When monoclinic Zr₂ZnGa₂ (space group C2/m) is calculated with DFT (r2SCAN), the atomic volume is 18 Å^3/atom.
We ran r2SCAN+rVV10 on monoclinic Cs₄CuP₂Cl₁₂ (space group C2/m) and found that its magnetic moment is 0.0 μ_B/atom.
When monoclinic MgAu₃In (space group Cm) is calculated with DFT (r2SCAN), the 46 component of the elastic stiffness tensor in Voigt notation is -9.1 GPa.
We ran r2SCAN+U on monoclinic MnO(SO₄) (space group C2/c) and found that its manganese 3d occupation number per atom is 4.8, its occupied Mn 3d band centre relative to the VBM is -4.28 eV, its sulfur 3p occupation number per atom is 1.2, its occupied S 3p band centre relative to the VBM is -7.74 eV, its oxygen 2p occupation number per atom is 4.8 and its occupied O 2p band centre relative to the VBM is -4.01 eV.